Calculated properties

When cubic RbKPd4 in F-43m, #216 is calculated with r2SCAN meta-GGA, the K_0 is 69 GPa.